With r2SCAN on r2SCAN+rVV10 geometries, we obtain for a surface Si atom (bonded to O and 2 C, and to O of the adsorbate; 1.4 Å below the adsorbate-free surface's top heavy atom) beside reacted CF3COOH (turned into C3H4F3O2 (with CH3 from the slab, on Si)) on α-cristobalite SiO2(101) surface with 2.4 OSi(CH3)3 and 2.4 OH groups per nm² (coverage 0.61 per nm²) (remark: one of several forms of this termination; other products may be lower) a Bader charge of Si (ground state) of 3.00 e and a Bader charge of Si (with the core hole, counting its charge) of 2.57 e.
With r2SCAN on r2SCAN+rVV10 geometries, we obtain for a surface Si atom (bonded to 3 Co and Si, and to N of the adsorbate; 0.1 Å above the adsorbate-free surface's top heavy atom) beside reacted SiH(NMe2)3 (split into C6H18N3Si (on Co and Si) and H (on Co)) on bare CoSi2(111), ending in a Si-Co-Si trilayer (coverage 0.91 per nm²) (remark: other products may be lower) a Bader charge of Si (ground state) of 0.94 e and a Bader charge of Si (with the core hole, counting its charge) of 0.04 e.
With r2SCAN on r2SCAN+rVV10 geometries, we obtain for a Si atom (in ClH2Si; bonded to 2 H and Cl, and to O of the surface) of reacted SiH2Cl2 (split into ClH2Si (on O and Zr) and Cl (on Zr)) on clean (-111) face of ZrO2 in the monoclinic phase (coverage 0.75 per nm²) (remark: other products may be lower) a Bader charge of Si (ground state) of 2.83 e, a Bader charge of Si (with the core hole, counting its charge) of 2.28 e and an adsorbate's gain of Bader electrons with the core hole (which overstates the charge transfer) of 0.32.
With r2SCAN, we obtain for Si on W's site in amorphous WSi2 (mean over sites) (remark: a learned potential made the glass) a Bader charge of Si of 0.00 e, a Bader volume of Si of 13.8 Å³, a magnetic moment of Si of 0.0 μB and a distance from Si to its nearest atom of 2.42 Å.
With r2SCAN on r2SCAN+rVV10 geometries, we obtain for a Si atom (bonded to 3 Cl and Si, and to Si of the surface) of intact adsorbed Si2Cl6 on unpassivated silicon (100) in the p(2×2) tilted-dimer structure (coverage 0.85 per nm²) (remark: at best metastable, as a reacted form is lower) a Bader charge of Si (ground state) of 1.93 e, a Bader charge of Si (with the core hole, counting its charge) of 0.84 e and an adsorbate's gain of Bader electrons with the core hole (which overstates the charge transfer) of 0.75.
Calculations on a Si atom (bonded to 2 Cl, and to O and Ru of the surface) of intact adsorbed SiCl2 on Ru(0001), with a quarter layer of O in hcp hollows (2×2) (coverage 0.99 per nm²) with r2SCAN on r2SCAN+rVV10 geometries (remark: a bond of the surface opens) yield a Bader charge of Si (ground state) of 2.26 e, a Bader charge of Si (with the core hole, counting its charge) of 1.64 e and an adsorbate's gain of Bader electrons with the core hole (which overstates the charge transfer) of 1.18.
Calculations on the O–F complex (ON–FO) in sinoite (disilicon dinitride oxide) (charge -2) with r2SCAN yield a Bader charge of Si (one atom 2.8 Å from the defect's centre) of 3.12 e, a Bader charge of N (one atom 3.1 Å from the defect's centre) of -2.25 e, a Bader charge of O (one atom 3.1 Å from the defect's centre) of -1.63 e, a Bader charge of Si (one atom 3.2 Å from the defect's centre) of 3.11 e, a Bader charge of N (mean over 2 atoms 3.3 Å from the defect's centre) of -2.29 e and a Bader charge of O (one atom 3.4 Å from the defect's centre) of -1.66 e.
Calculations on the H–N complex (H_i–N_O) in zircon-type hafnium silicate (charge 0) with r2SCAN yield a Bader charge of Si (one atom 1.9 Å from the defect's centre) of 3.16 e, a Bader charge of Hf (one atom 2.2 Å from the defect's centre) of 2.70 e, a Bader charge of Hf (one atom 2.4 Å from the defect's centre) of 2.71 e, a Bader charge of O (one atom 2.5 Å from the defect's centre) of -1.48 e, a Bader charge of O (mean over 5 atoms 2.6 Å from the defect's centre) of -1.49 e and a Bader charge of O (one atom 2.7 Å from the defect's centre) of -1.48 e.
With r2SCAN, we obtain for Si hopping between interstitial positions in NbN (niobium nitride) [P-6m2, #187] a Bader charge of Si (in the lowest state) of 1.49 e, a magnetic moment of Si (in the lowest state) of 0.0 μB, a relaxation volume (in the lowest state) of 14.9 Å³ and a shortest Si-N distance (in the lowest state) of 1.77 Å.
Calculations on a surface Si atom (bonded to 4 Ni and Si, and to N of the adsorbate; level with the adsorbate-free surface's top heavy atom) beside intact adsorbed SiH2(NMe2)2 on bare Pnma-NiSi(010) (shortest cell edge along b) (coverage 0.89 per nm²) with r2SCAN on r2SCAN+rVV10 geometries (remark: the thin slab distorts; the surface is metastable, as it has a lower form) yield a Bader charge of Si (ground state) of 0.80 e and a Bader charge of Si (with the core hole, counting its charge) of 0.04 e.
Calculations on a Si atom (in SiH; bonded to H, and to 4 Mo of the surface) of reacted SiH2 (split into SiH (on Mo) and H (on Mo)) on bare Mo(110) (coverage 0.89 per nm²) with r2SCAN on r2SCAN+rVV10 geometries (remark: other products may be lower) yield a Bader charge of Si (ground state) of 0.34 e, a Bader charge of Si (with the core hole, counting its charge) of -0.38 e and an adsorbate's gain of Bader electrons with the core hole (which overstates the charge transfer) of 1.37.
With r2SCAN on r2SCAN+rVV10 geometries, we obtain for a Si atom (in ClSi; bonded to Cl, and to 3 Rh of the surface) of reacted SiH3Cl (split into ClSi (on Rh) and 3 × H (on Rh)) on clean Rh(111) (coverage 1.01 per nm²) (remark: other products may be lower) a Bader charge of Si (ground state) of 1.70 e, a Bader charge of Si (with the core hole, counting its charge) of 0.69 e and an adsorbate's gain of Bader electrons with the core hole (which overstates the charge transfer) of 1.78.